Simulation summary

the gas-phase reaction SiHCl3 + HF → SiFCl3 + H2 was studied in ωB97M(2)//PBE0-D3(BJ), where its ΔH_rxn at 298 K equals -124.5 kJ mol⁻¹. the gas-phase reaction SiH3(StBu) → SiH2 + tBuSH was studied in r2SCAN-D4//PBE0-D3(BJ) (remark: not checked against measurements), where its ΔH_rxn at 298 K equals 296.3 kJ mol⁻¹. Within PBE0-D3(BJ)//ωB97X-D3(BJ), the gas-phase reaction MoO2Br2 + Si(OH)(OSiH3)3 → MoO(OSi(OSiH3)3)(OH)Br2 (second reactant: a molecular model of a lone silanol; surface modeled: silica) (remark: not checked against measurements) is found to have a Δ_rH(298 K) of -33.4 kJ mol⁻¹. the gas-phase addition MoO2Cl2 + H2 → MoH(O)(OH)Cl2 was studied in ωB97M-V//ωB97X-D3(BJ) (remark: not checked against measurements), where its Δ_rH(298 K) equals 53.6 kJ mol⁻¹, its ΔG of reaction at 100 °C and 1 bar equals 94.6 kJ mol⁻¹, its ΔG of reaction at 200 °C and 1 bar equals 105.8 kJ mol⁻¹, its ΔG of reaction at 300 °C and 1 bar equals 117.1 kJ mol⁻¹ and its ΔG of reaction at 400 °C and 1 bar equals 128.3 kJ mol⁻¹. Within CCSD(T)//PBE0-D3(BJ), the gas-phase reaction Y(NEt2)3 → Y(NHEt)(NEt2)2 + C2H4 (remark: not checked against measurements) is found to have a ΔH_rxn at 298 K of 82.6 kJ mol⁻¹. the gas-phase abstraction Ru(CH3)Cp(CO)2 + OH → Ru(CH2)Cp(CO)2 + H2O was studied in ωB97M-V//ωB97X-D3(BJ) (remark: this method missed its lab check on transition metals' reaction enthalpies), where its Δ_rH(298 K) equals -73.7 kJ mol⁻¹, its ΔG of reaction at 100 °C and 1 bar equals -81.7 kJ mol⁻¹, its ΔG of reaction at 200 °C and 1 bar equals -83.9 kJ mol⁻¹, its ΔG of reaction at 300 °C and 1 bar equals -86.2 kJ mol⁻¹ and its ΔG of reaction at 400 °C and 1 bar equals -88.5 kJ mol⁻¹. the gas-phase reaction Si(CH3)3(OCH3) + Si(O)(OSiH3)3 → Si(CH2)(CH3)2(OCH3) + Si(OH)(OSiH3)3 (second reactant: a molecular model of a non-bridging oxygen, which is an Si-O radical; surface modeled: silica) was studied in PW6B95-D3(BJ)//ωB97X-D3(BJ) (remark: not checked against measurements), where its Δ_rH(298 K) equals -78.8 kJ mol⁻¹. Within ωB97M-V//ωB97X-D3(BJ), TaI5 + Zn(C2H5)2 → Ta(C2H5)I4 + Zn(C2H5)I (gas-phase ligand exchange) (remark: not checked against measurements) is found to have a Δ_rH(298 K) of -74.2 kJ mol⁻¹, a ΔG of reaction at 100 °C and 1 bar of -76.5 kJ mol⁻¹, a ΔG of reaction at 200 °C and 1 bar of -77.4 kJ mol⁻¹, a ΔG of reaction at 300 °C and 1 bar of -78.5 kJ mol⁻¹ and a ΔG of reaction at 400 °C and 1 bar of -79.5 kJ mol⁻¹. the gas-phase reaction cyclo[C(O)CH2CHCHCHCHCHCH] → cyclo[C(O)CH2CHCHCHCHCCH] + H was studied in rev-vdW-DF2//PBE0-D3(BJ) (remark: not checked against measurements; a species has a lower, rearranged form), where its Δ_rH(298 K) equals 392.8 kJ mol⁻¹. the gas-phase reaction CH3CHNH → CH3CHN + H was studied in optB88-vdW//PBE0-D3(BJ), where its Δ_rH(298 K) equals 368.7 kJ mol⁻¹. the gas-phase reaction Al(iPr-amd)(CH3)2 → Al(CH3CH(CH3)NC(CH3)NCHCH3)(CH3)2 + CH3 (iPr-amd: N,N'-diisopropylacetamidinate) was studied in ωB97M(2)//PBE0-D3(BJ) (remark: not checked against measurements), where its Δ_rH(298 K) equals 332.6 kJ mol⁻¹. Within PW6B95-D3(BJ)//ωB97X-D3(BJ), the gas-phase reaction CH3CH2OH + Si(NH2)(OSiH3)3 → NH3 + Si(OSiH3)3(OCH2CH3) (second reactant: a molecular model of an amino group on oxide; surface modeled: silicon oxynitride) (remark: not checked against measurements) is found to have a Δ_rH(298 K) of -50.8 kJ mol⁻¹. the gas-phase abstraction Ru(cymene)(tmm) + H → Ru(cyclo[C(C(CH3)2)CHCHC(CH3)CHCH])(tmm) + H2 (cymene: p-cymene, tmm: trimethylenemethane) was studied in r2SCAN-D4//ωB97X-D3(BJ) (remark: the same calculation in ωB97M-V missed its lab check on transition metals' reaction enthalpies), where its Δ_rH(298 K) equals -90.6 kJ mol⁻¹. Within PBE0-D3(BJ), the gas-phase reaction SbH2(NHMe) → SbH + MeNH2 (remark: not checked against measurements) is found to have a ΔH_rxn at 298 K of 74.8 kJ mol⁻¹ and a ΔS of reaction at T = 298 K and p = 1 bar of 135 J/(mol K). Within PBE0-D3(BJ)//ωB97X-D3(BJ), the gas-phase reaction CoCp(CO) + Si(OH)2(OSiH3)2 → CoH(OSi(OH)(OSiH3)2)Cp(CO) (second reactant: a molecular model of a geminal silanol; surface modeled: silica) (remark: not checked against measurements) is found to have a Δ_rH(298 K) of 24.3 kJ mol⁻¹. Within CCSD(T)//PBE0-D3(BJ), the gas-phase reaction Al(Me-amd)(CH3)2 → Al(Me-amd)(CH3) + CH3 (Me-amd: N,N'-dimethylacetamidinate) (remark: not checked against measurements) is found to have a Δ_rH(298 K) of 354.0 kJ mol⁻¹. Within ωB97M-V//PBE0-D3(BJ), the gas-phase reaction Li(NMe2) → LiH + MeN=CH2 (remark: not checked against measurements) is found to have a ΔH_rxn at 298 K of 140.5 kJ mol⁻¹, a Δ_rG (298 K, 1 bar) of 99 kJ mol⁻¹, a Δ_rG (500 K, 1 bar) of 71 kJ mol⁻¹ and a Δ_rG (700 K, 1 bar) of 42 kJ mol⁻¹. the gas-phase reaction MoO2Cl2 + C6H5OH → MoO(OC6H5)(OH)Cl2 (second reactant: a molecular model of a phenolic hydroxyl; surface modeled: an oxidised carbon mask, or a resist) was studied in r2SCAN-D4//ωB97X-D3(BJ) (remark: not checked against measurements), where its Δ_rH(298 K) equals -37.4 kJ mol⁻¹. Within ωB97M-V//PBE0-D3(BJ), the gas-phase reaction Al(N(CH3)2)2I → Al(N(CH3)2)I + N(CH3)2 (remark: not checked against measurements) is found to have a Δ_rH(298 K) of 380.8 kJ mol⁻¹. Within r2SCAN-D4//PBE0-D3(BJ), the gas-phase reaction Ga(iPr)Cl2 → GaHCl2 + propene (remark: not checked against measurements) is found to have a ΔH_rxn at 298 K of 113.5 kJ mol⁻¹. SiHCl3 + AlH(CH3)2 → SiH2Cl2 + Al(CH3)2Cl (gas-phase ligand exchange) was studied in PW6B95-D3(BJ)//ωB97X-D3(BJ) (remark: not checked against measurements), where its Δ_rH(298 K) equals -78.9 kJ mol⁻¹. Within ωB97M(2)//PBE0-D3(BJ), the gas-phase reaction Sn(iPr)(NMe2)3 + NH3 → Sn(iPr)(NH2)(NMe2)2 + HNMe2 (remark: not checked against measurements) is found to have a ΔH_rxn at 298 K of 3.3 kJ mol⁻¹. Within PBE0-D3(BJ)//ωB97X-D3(BJ), the gas-phase reaction CH3CH2SH + cyclo[CH2SiH2CH2SiH2] → CH3CH2SSiH2CH2SiH2CH3 (second reactant: a molecular model of a carbosilane ring of two Si; surface modeled: a low-k organosilicate) (remark: not checked against measurements) is found to have a Δ_rH(298 K) of -139.8 kJ mol⁻¹. Within r2SCAN-D4//ωB97X-D3(BJ), the gas-phase reaction Hf(CH3)2Cp2 + SiH(OSiH3)3 → HfH(CH3)Cp2 + Si(CH3)(OSiH3)3 (second reactant: a molecular model of a hydride; surface modeled: silica) (remark: not checked against measurements) is found to have a Δ_rH(298 K) of -30.2 kJ mol⁻¹. Within PBE0-D3(BJ), the gas-phase reaction Al(CH3)Br2 → Al(CH3)Br + Br (remark: not checked against measurements) is found to have a Δ_rH(298 K) of 413.3 kJ mol⁻¹ and a molar reaction entropy at 298 K, 1 bar of 141 J/(mol K). the gas-phase reaction SiO → O + Si was studied in RPBE//PBE0-D3(BJ) (remark: not checked against measurements), where its Δ_rH(298 K) equals 778.1 kJ mol⁻¹. Within rev-vdW-DF2//PBE0-D3(BJ), the gas-phase reaction Ir(MeCp)(chd) → Ir(cyclo[CH2CHCHCHCHCH])(MeCp) + H (chd: 1,3-cyclohexadiene) (remark: not checked against measurements) is found to have a Δ_rH(298 K) of 362.8 kJ mol⁻¹. Within r2SCAN-D4//ωB97X-D3(BJ), the silylation channel of the gas-phase TaBr5 + SiH2Cl2 reaction leading to Ta(SiHCl2)Br4 + HBr (remark: not checked against measurements) is found to have a Δ_rH(298 K) of 115.4 kJ mol⁻¹. Within PBE0-D3(BJ)//ωB97X-D3(BJ), the gas-phase reaction Hf(CH3)2Cp2 + SiF(OH)(OSiH3)2 → Hf(OSiF(OSiH3)2)(CH3)2Cp + CpH (second reactant: a molecular model of a silanol beside a fluoride; surface modeled: silica) (remark: not checked against measurements) is found to have a Δ_rH(298 K) of -13.6 kJ mol⁻¹. Within r2SCAN-D4//PBE0-D3(BJ), the gas-phase reaction TiH(NEt2)3 → Ti(NEt2)2 + HNEt2 (remark: not checked against measurements) is found to have a ΔH_rxn at 298 K of 248.7 kJ mol⁻¹. the gas-phase abstraction Ir(MeCp)(cod) + OH → Ir(cyclo[CH2CH2CHCHCH2CHCHCH])(MeCp) + H2O (cod: 1,5-cyclooctadiene) was studied in r2SCAN-D4//ωB97X-D3(BJ) (remark: the same calculation in ωB97M-V missed its lab check on transition metals' reaction enthalpies), where its Δ_rH(298 K) equals -118.1 kJ mol⁻¹. Within r2SCAN-D4//ωB97X-D3(BJ), the gas-phase silylation Ta((CH3)3CN)(N(CH3)2)3 + SiH4 → Ta((CH3)3CN)(N(CH3)2)2(SiH3) + HN(CH3)2 (remark: not checked against measurements) is found to have a Δ_rH(298 K) of 78.3 kJ mol⁻¹.